With r2SCAN, we obtain for BaRhGeSi2 [I4mm, No. 107] a phonon resistivity ρph perpendicular to c at T = 300 K of 37.25 uOhm cm, a phonon-induced electrical resistivity in the c direction at 300 K of 38.18 uOhm cm, an electron-phonon coupling strength λ of 0.571 and an electron mean free path at 300 K of 6.172 nm.
Calculations on Mg5Zn [R32, No. 155] with r2SCAN yield a phonon resistivity ρph perpendicular to c at T = 300 K of 8.270 uOhm cm, a phonon-induced electrical resistivity in the c direction at 300 K of 5.965 uOhm cm, an electron-phonon coupling strength λ of 0.293 and an electron mean free path at 300 K of 18.10 nm.
Calculations on Hf3TiC2N2 [P-6m2, No. 187] with r2SCAN yield a phonon resistivity ρph perpendicular to c at T = 300 K of 60.88 uOhm cm, a phonon-induced electrical resistivity in the c direction at 300 K of 30.20 uOhm cm, an electron-phonon coupling strength λ of 0.573 and an electron mean free path at 300 K of 4.447 nm.
With r2SCAN, we obtain for NbIrGe [P-6m2, No. 187] a phonon resistivity ρph perpendicular to c at T = 300 K of 21.51 uOhm cm, a phonon-induced electrical resistivity in the c direction at 300 K of 32.89 uOhm cm, an electron-phonon coupling strength λ of 0.279 and an electron mean free path at 300 K of 10.51 nm.
Calculations on SnGeSi6 [R3, No. 146] with PBEsol (remark: doubtful) yield a phonon resistivity ρph perpendicular to c at T = 300 K of 157.5 uOhm cm, a phonon-induced electrical resistivity in the c direction at 300 K of 141.0 uOhm cm, an electron-phonon coupling strength λ of 0.385 and an electron mean free path at 300 K of 5.255 nm.
With r2SCAN, we obtain for CaRhSi3 [I4mm, No. 107] a phonon resistivity ρph perpendicular to c at T = 300 K of 36.63 uOhm cm, a phonon-induced electrical resistivity in the c direction at 300 K of 29.92 uOhm cm, an electron-phonon coupling strength λ of 0.631 and an electron mean free path at 300 K of 5.123 nm.
With r2SCAN, we obtain for TaIrNi [P63/mmc] a phonon resistivity ρph perpendicular to c at T = 300 K of 32.47 uOhm cm, a phonon-induced electrical resistivity in the c direction at 300 K of 16.08 uOhm cm, an electron-phonon coupling strength λ of 0.206 and an electron mean free path at 300 K of 13.16 nm.
With r2SCAN, we obtain for Ca3ZnAl3In2 [P-62m, No. 189] a phonon resistivity ρph perpendicular to c at T = 300 K of 37.44 uOhm cm, a phonon-induced electrical resistivity in the c direction at 300 K of 19.82 uOhm cm, an electron-phonon coupling strength λ of 0.349 and an electron mean free path at 300 K of 8.378 nm.
With r2SCAN, we obtain for NbPdAl [I4mm, No. 107] a phonon resistivity ρph perpendicular to c at T = 300 K of 11.70 uOhm cm, a phonon-induced electrical resistivity in the c direction at 300 K of 14.63 uOhm cm, an electron-phonon coupling strength λ of 0.191 and an electron mean free path at 300 K of 15.94 nm.
Calculations on YTiRu2 [P4/mmm, No. 123] with r2SCAN yield a phonon resistivity ρph perpendicular to c at T = 300 K of 5.476 uOhm cm, a phonon-induced electrical resistivity in the c direction at 300 K of 6.028 uOhm cm, an electron-phonon coupling strength λ of 0.165 and an electron mean free path at 300 K of 21.14 nm.
Calculations on TiN [R3m] with r2SCAN (remark: doubtful) yield a phonon resistivity ρph perpendicular to c at T = 300 K of 42.86 uOhm cm, a phonon-induced electrical resistivity in the c direction at 300 K of 70.13 uOhm cm, an electron-phonon coupling strength λ of 0.192 and an electron mean free path at 300 K of 9.131 nm. When TiN (face-centred cubic, Fm-3m) is measured, the resistivity is 25 μΩ cm (298 K). When TiN (fcc, Fm-3m) is measured, the resistivity is 21.7 μΩ cm (293 K).
With r2SCAN, we obtain for Mg4CuAl [I422, No. 97] a phonon resistivity ρph perpendicular to c at T = 300 K of 8.672 uOhm cm, a phonon-induced electrical resistivity in the c direction at 300 K of 9.538 uOhm cm, an electron-phonon coupling strength λ of 0.361 and an electron mean free path at 300 K of 13.82 nm.
With r2SCAN, we obtain for BaSrGa4 [P6/mmm] a phonon resistivity ρph perpendicular to c at T = 300 K of 36.22 uOhm cm, a phonon-induced electrical resistivity in the c direction at 300 K of 157.7 uOhm cm, an electron-phonon coupling strength λ of 0.439 and an electron mean free path at 300 K of 5.044 nm.
With r2SCAN, we obtain for CaY2Cu [P4/mmm, No. 123] a phonon resistivity ρph perpendicular to c at T = 300 K of 56.05 uOhm cm, a phonon-induced electrical resistivity in the c direction at 300 K of 40.49 uOhm cm, an electron-phonon coupling strength λ of 0.298 and an electron mean free path at 300 K of 4.779 nm.
With r2SCAN, we obtain for YPd2As2 [P-3m1, No. 164] a phonon resistivity ρph perpendicular to c at T = 300 K of 28.29 uOhm cm, a phonon-induced electrical resistivity in the c direction at 300 K of 29.60 uOhm cm, an electron-phonon coupling strength λ of 0.482 and an electron mean free path at 300 K of 5.626 nm.
With PBEsol, we obtain for Ta3Ti3Ge2Si [P-62m, No. 189] (in the unit cell of Zr3Ti3Ge2Si) (remark: doubtful) a phonon resistivity ρph perpendicular to c at T = 300 K of 174.2 uOhm cm, a phonon-induced electrical resistivity in the c direction at 300 K of 220.6 uOhm cm, an electron-phonon coupling strength λ of 0.512 and an electron mean free path at 300 K of 1.757 nm.